Simulation summary

1. rhombohedral Ba2Ag6ZnSn in No. 166: r²SCAN calculated E_g (with SOC) 0.00 eV
2. Ta4Nb3Re in P4/mmm: r²SCAN calculated E_g (with SOC) 0.00 eV
3. TlSe-type InGaSe2: HSE calculated E_g (with SOC) 0.00 eV
4. monoclinic Na3PaPu2Te6 in No. 12: r2SCAN+rVV10 calculated E_g (with SOC) 0.00 eV
5. rhombohedral NaPu3Cl8 in No. 166: r2SCAN+rVV10 calculated E_g (with SOC) 0.00 eV
6. TaFe2Rh in P4/mmm: r²SCAN calculated E_g (with SOC) 0.00 eV
7. monoclinic BiAuOS in No. 12: r²SCAN calculated E_g (with SOC) 0.00 eV
8. rhombohedral K4Er3TmTe8 in No. 166: HSE (remark: 4f levels left out) calculated E_g (with SOC) 1.64 eV
9. orthorhombic LaMg2Sb2 in No. 63: HSE calculated E_g (with SOC) 0.00 eV
10. rhombohedral Tl4HoEr3S8 in No. 166: HSE (remark: 4f levels left out) calculated E_g (with SOC) 1.79 eV
11. NiAu2Sn4 in C2/m: r²SCAN calculated E_g (with SOC) 0.00 eV
12. cubic Ir3In7 in No. 229: r²SCAN calculated E_g (with SOC) 0.00 eV
13. tetragonal SrMg4Sn2 in No. 136: r²SCAN calculated E_g (with SOC) 0.00 eV
14. rhombohedral Mg2AgAu4Al in No. 166: r²SCAN calculated E_g (with SOC) 0.00 eV
15. orthorhombic Mg6AlBi in No. 38: r²SCAN calculated E_g (with SOC) 0.00 eV
16. trigonal LaAu2ZnAl2 in No. 164: r²SCAN calculated E_g (with SOC) 0.00 eV